Formula & Symmetry & Functional & Result \\
\hline
CsKO2 & C2/c & DFT-r2SCAN & average distance between Cs and its 6 nearest neighbours 2.940 Å \\
ordered Cs0.75Rb0.25Br0.75I0.25 & Amm2 & DFT-r2SCAN & average distance between Cs and its 6 nearest neighbours 3.697 Å \\
FrCsIn2S4 & C2 & DFT-r2SCAN & average distance between Cs and its 6 nearest neighbours 3.755 Å \\
ordered Cs0.25Rb0.5K0.25H & Cmmm & DFT-r2SCAN & average distance between Cs and its 6 nearest neighbours 3.121 Å \\
Cs3Rb3Cl2Br4 & C2 & DFT-HSE06 & average distance between Cs and its 6 nearest neighbours 3.585 Å; average distance between Rb and its 6 nearest neighbours 3.482 Å \\
CsK3GaI5 & P1 & DFT-PBEsol & average distance between Cs and its 6 nearest neighbours 3.673 Å \\